Computed values

Calculations on Al3B3N5P (Cm, #8) with r²SCAN+D3(BJ) yield a volume of 12.1 A^3/atom.

With DFT (r2SCAN), we obtain for Ga12Cr (Im-3, #204) (remark: doubtful) a calculated band gap E_g of 0.00 eV.

With hybrid DFT (HSE06), we obtain for Al4CoZnO8 (F-43m, #216) a calculated band gap E_g of 4.90 eV.

With SCAN, we obtain for Sn2LaKO6 (P4/mmm, #123) (+2.4% uniaxial strain along [100]) an energy relative to the unstrained structure of 5.835 meV per atom and a σ (uniaxial, tension positive) of 5.880 GPa.

With PET-OMat-S (machine-learned potential), we obtain for Sn4CrC5 (P3m1, #156) a G_VRH of 78.69 GPa, a Young's modulus (Voigt–Reuss–Hill average) of 195.9 GPa, a C11 of 256.9 GPa, a C12 of 78.77 GPa, a C13 of 53.30 GPa and a C33 of 268.3 GPa.

With DFT (r2SCAN), we obtain for SnAlAuSe4 (I-4, #82) a volume of 26.6 A^3/atom.

Calculations on HfSeH2 (R3m, #160) with MACE-MPA-0 (machine-learned potential) (remark: without LO-TO splitting) yield a top zone-centre optical mode of 1226 cm-1.

Calculations on SnHg4Se5 (R-3m, #166) with DFT (r2SCAN) yield a volume of 24.3 A^3/atom.

Calculations on CO2 (P4_2/mnm, #136) with DFT (LDA) (remark: doubtful: it includes the strain energy of another functional's geometry) yield a structural energy difference relative to the Pa-3 form of 6.85 meV per atom.

With r²SCAN+D3(BJ), we obtain for ZrCu2Te3 (P2_1/m, #11) a unit cell dimension a of 7.556 Å, a lattice constant b of 3.981 Å, a unit-cell parameter c of 10.57 Å, a mass per unit volume of 6.482 g/cm^3, an average nearest-neighbor distance of 2.644 Å and an angle β between the conventional lattice vectors a and c of 104.4 degrees.

With DFT (PBEsol), we obtain for CdC2N2S2 (C2/c, #15) a harmonic average of the effective mass of holes over crystal directions of 1.332 m_e.

With RPA@r²SCAN, we obtain for rutile WO2 (P42/mnm) a ΔE_f of -1.90 eV per atom. In the lab, WO2 (P21/c) shows a formation enthalpy of -2.03 eV/atom.

Calculations on SnZrPtSe6 (P312, #149) with hybrid DFT (HSE06) yield a calculated smallest valence-to-conduction band gap at the same k-point of 1.587 eV.

With DFT (r2SCAN), we obtain for Zr2Hf2C2SeS (P3m1, #156) (P3m1 order with 5% unlike pairs) a D(E) averaged from about 0.4 eV below to about 0.4 eV above E_F of 0.206 states/eV per atom and a relative energy taking the P-6m2 atomic ordering with 32% unlike-species pairs as zero of 3.079 meV per atom.

Calculations on SrBaSbBr (R3m, #160) with PBEsol+D3(BJ) yield an electron band mass of 0.35 m_e.

Calculations on rhombohedral Bi (-1.5% uniaxial strain along [11-20]) with DFT (PBEsol) yield a calculated band gap E_g of 0.00 eV. In the lab, unstrained Bi (R-3m) shows a smallest direct gap of 0.01 eV (0 K, L-point gap of a semimetal, indirect band overlap).

With rVV10, we obtain for C3H5AuClN (P2_1/m, #11) a compression modulus of 13 GPa.

Calculations on WAs (I4_1md, #109) (on the lattice of TaAs) with DFT (r2SCAN) (remark: without LO-TO splitting) yield a top zone-centre optical mode of 259 cm-1.

With DFT (r2SCAN), we obtain for Cu2GeTe3 (Imm2) a volume of 26.8 A^3/atom.

Calculations on MnPd6In (I4mm) with EV93 yield a D(E) averaged from about 0.4 eV below to about 0.4 eV above E_F of 0.731 states/eV per atom, a degree of spin polarisation around E_F of 3.00 % and a max. atomic spin moment m_s of 3.963 μ_B.

Calculations on Re2Nb2STe7 (P3m1, #156) with r²SCAN+rVV10 (remark: doubtful: the cells may be in different spin or electronic states, so their differences needn't come from the stated change) yield a magnetization M of 0.15 μB per atom.

Calculations on Cu6Ge (R-3m, #166) with MACE-MPA-0 (machine-learned potential) yield a C11 of 200.8 GPa, a C12 of 104.0 GPa, a C13 of 73.87 GPa, a C33 of 230.9 GPa and a C44 of 20.63 GPa.

Calculations on AuMgCl3 (R-3, #148) with vdW-DF-cx (remark: doubtful: it includes the strain energy of another functional's geometry) yield a ΔE_f of -1.26 eV per atom.

With hybrid DFT (HSE06), we obtain for Ga4CuIr3La2 (P-4m2, #115) (+2% biaxial strain in the (110) plane) a volume of 19.0 A^3/atom.